[HSE06, as a correction to r²SCAN+rVV10] GeSe₂O₈ (P-3, No. 147), (0001)-oriented surface: ionization energy I from DFT-HSE06 = 10.43 eV, HSE06 electron affinity of the most stable surface = 6.31 eV
[HSE06, as a correction to r²SCAN+rVV10] BaSrCdMoO6 (P21), (001) surface, against: GaAs (remark: from the mean of two faces 2.3 eV apart; about 1.6 eV more on a face of like energy): ionization energy I from DFT-HSE06 = 5.89 eV, E_vac − EC (HSE06) = 2.10 eV
[HSE06, as a correction to r²SCAN] ZrMgCu₂Sr₂Se₆ (P2₁/c, No. 14), (10-1)-oriented surface, against: TiO2 (remark: about 1.0 eV more on a face of like energy): ionization energy I from DFT-HSE06 = 4.62 eV, E_vac − EC (HSE06) = 3.29 eV
[HSE06, as a correction to r²SCAN+rVV10] InKS₂ (I4/mcm, No. 140), (100)-oriented surface, against: water: ionization energy I from DFT-HSE06 = 6.75 eV, E_vac − EC (HSE06) = 3.37 eV
[HSE06, as a correction to r²SCAN+rVV10] Ag2CdSiSe3S (Cm), (001) surface: ionization energy I from DFT-HSE06 = 5.40 eV, E_vac − EC (HSE06) = 3.80 eV
[HSE06, as a correction to r²SCAN+rVV10] BiMo2O7(O3) (P21/m), (10-1) surface: ionization energy I from DFT-HSE06 = 8.19 eV, HSE06 electron affinity of the most stable surface = 4.99 eV
[HSE06, as a correction to r²SCAN+rVV10] DyLiO₂ (R-3m, No. 166), (10-14)-oriented surface, against: CdTe (remark: the crystal distorts in a learned potential; 4f levels left out): ionization energy I from DFT-HSE06 = 5.67 eV, E_vac − EC (HSE06) = -0.23 eV
[HSE06, as a correction to r²SCAN+rVV10] ScMgCu₂Ba₄O₅Te₂F (P4/nmm, No. 129), (001)-oriented surface: ionization energy I from DFT-HSE06 = 1.69 eV, HSE06 electron affinity of the most stable surface = -0.41 eV
[HSE06, as a correction to r²SCAN+rVV10] NiNb3F18 (R-3), (0001) surface: ionization energy I from DFT-HSE06 = 11.83 eV, HSE06 electron affinity of the most stable surface = 8.53 eV
[HSE06, with the vacuum from r²SCAN+rVV10] Li2HfCl6 (P-31m), (0001) surface: ionization energy I from DFT-HSE06 = 9.10 eV, E_vac − EC (HSE06) = 4.01 eV
[HSE06, as a correction to r²SCAN+rVV10] CsBaSb (P4/nmm), (001) surface: ionization energy I from DFT-HSE06 = 2.54 eV, HSE06 electron affinity of the most stable surface = 0.76 eV
[HSE06, as a correction to r²SCAN+rVV10] Rh₂KRb₂I₉ (P-3m1, No. 164), (10-10)-oriented surface, against: TiO2 (remark: about 0.5 eV more on a face of like energy; the crystal distorts in a learned potential): ionization energy I from DFT-HSE06 = 5.72 eV, E_vac − EC (HSE06) = 4.09 eV
[HSE06, as a correction to r²SCAN+rVV10] HfCs₂I₄Br₂ (C2/m, No. 12), (11-1)-oriented surface (remark: about 0.4 eV more on a face of like energy): ionization energy I from DFT-HSE06 = 6.10 eV, E_vac − EC (HSE06) = 3.01 eV
[HSE06, as a correction to r²SCAN+rVV10] chalcopyrite CuBSe₂ (I-42d, No. 122), (110)-oriented surface: ionization energy I from DFT-HSE06 = 5.37 eV, HSE06 electron affinity of the most stable surface = 3.01 eV
[HSE06, as a correction to r²SCAN+rVV10] GeSi2O6 (C2/c), (11-1) surface, against: GaAs: ionization energy I from DFT-HSE06 = 9.50 eV, E_vac − EC (HSE06) = 2.94 eV
[HSE06, as a correction to r²SCAN+rVV10] Cs₂SiSb₂ (Ibam, No. 72), (010)-oriented surface (remark: about 0.5 eV less on a face of like energy): ionization energy I from DFT-HSE06 = 2.69 eV, E_vac − EC (HSE06) = 1.49 eV
[HSE06, as a correction to r²SCAN] TaHfLaO₆ (Pna2₁, No. 33), (100)-oriented surface, against: SiC: ionization energy I from DFT-HSE06 = 7.50 eV, E_vac − EC (HSE06) = 1.74 eV
[HSE06, as a correction to r²SCAN+rVV10] AlCuK₂As₂ (Ibam, No. 72), (010)-oriented surface: ionization energy I from DFT-HSE06 = 1.53 eV, HSE06 electron affinity of the most stable surface = 0.05 eV
[HSE06, as a correction to r²SCAN] SrHfSiO5 (C2/c), (100) surface, against: GaN: ionization energy I from DFT-HSE06 = 7.39 eV, E_vac − EC (HSE06) = 0.93 eV
[HSE06, with the vacuum from r²SCAN+rVV10] Al2GeSb2SiO12 (Cmm2), (010) surface: ionization energy I from DFT-HSE06 = 9.09 eV, E_vac − EC (HSE06) = 4.82 eV
[HSE06, as a correction to r²SCAN] wurtzite magnesium telluride, (10-10)-oriented surface, atoms: as cut: ionization energy I from DFT-HSE06 = 5.49 eV, E_vac − EC (HSE06) = 2.18 eV
[HSE06, as a correction to r²SCAN+rVV10] ZnCuRbTe₂ (I-4m2, No. 119), (001)-oriented surface (remark: the crystal distorts in a learned potential): ionization energy I from DFT-HSE06 = 2.13 eV, E_vac − EC (HSE06) = 0.20 eV
[HSE06, as a correction to r²SCAN+rVV10] PtCs₂Te₂S (P-1, No. 2), (001)-oriented surface, against: water: ionization energy I from DFT-HSE06 = 3.48 eV, E_vac − EC (HSE06) = 1.77 eV
[HSE06, as a correction to r²SCAN+rVV10] boron monoselenide (P6₃mc, No. 186), (0001)-oriented surface: ionization energy I from DFT-HSE06 = 5.10 eV, HSE06 electron affinity of the most stable surface = 2.62 eV
[HSE06, as a correction to r²SCAN] Cd₇PbCl₁₂F₆ (P312, No. 149), (0001)-oriented surface: ionization energy I from DFT-HSE06 = 9.02 eV, E_vac − EC (HSE06) = 6.04 eV
[HSE06, as a correction to r²SCAN+rVV10] Al₂Cs₃SbTe₃ (C2, No. 5), (100)-oriented surface (remark: about 1.1 eV more on a face of like energy): ionization energy I from DFT-HSE06 = 2.32 eV, HSE06 electron affinity of the most stable surface = 0.17 eV
[HSE06, as a correction to r²SCAN+rVV10] InBrCl₂ (P4₂/mnm, No. 136), (101)-oriented surface, atoms: as cut: ionization energy I from DFT-HSE06 = 7.03 eV, E_vac − EC (HSE06) = 3.93 eV
[HSE06, as a correction to r²SCAN+rVV10] Mo₂W₃O₁₅ (Pnma, No. 62), (100)-oriented surface: ionization energy I from DFT-HSE06 = 8.77 eV, E_vac − EC (HSE06) = 6.02 eV
[HSE06, as a correction to r²SCAN+rVV10] Hg₃H₅F₅O₃ (P2₁, No. 4), (001)-oriented surface: ionization energy I from DFT-HSE06 = 9.20 eV, HSE06 electron affinity of the most stable surface = 5.91 eV
[HSE06, as a correction to r²SCAN+rVV10] MnCd₄TeSe₄ (I-4, No. 82), (210)-oriented surface: ionization energy I from DFT-HSE06 = 5.93 eV, E_vac − EC (HSE06) = 4.45 eV
[HSE06, as a correction to r²SCAN+rVV10] TiCu₂RaS₄ (P222₁, No. 17), (001)-oriented surface: ionization energy I from DFT-HSE06 = 3.00 eV, HSE06 electron affinity of the most stable surface = 0.69 eV
[HSE06, as a correction to r²SCAN+U+rVV10] Li2Ni4O5 (P-3m1), (0001) surface, against: water: ionization energy I from DFT-HSE06 = 3.43 eV, E_vac − EC (HSE06) = -1.38 eV